optPBE-vdW gives PtTe2 in Pnnm a N(E) within ~0.2 eV of E_F of 0.689 states/eV per atom.

PBEsol gives CaScPt2Ga2 in P-3m1 (on the lattice of SrScPt2Ga2) a N(E) within ~0.2 eV of E_F of 0.610 states/eV per atom, a direction-averaged Drude plasma frequency of 5.051 eV, an in-plane Drude plasma frequency of 5.674 eV, a ħω_p,c of 3.487 eV, a product of resistivity and electron mean free path, averaged over directions of 11.87 10⁻¹⁶ Ω m² and a ρλ perpendicular to the c-axis of 9.761 10⁻¹⁶ Ω m².

r2SCAN predicts that TiWAl in P63/mmc has a N(E) within ~0.2 eV of E_F of 0.492 states/eV per atom, a direction-averaged Drude plasma frequency of 4.059 eV, an in-plane Drude plasma frequency of 4.394 eV, a ħω_p,c of 3.289 eV, a product of resistivity and electron mean free path, averaged over directions of 14.55 10⁻¹⁶ Ω m² and a ρλ perpendicular to the c-axis of 12.92 10⁻¹⁶ Ω m².

vdW-DF3-opt2 predicts that Zn4RhNi in I4/mmm has a N(E) within ~0.2 eV of E_F of 0.375 states/eV per atom.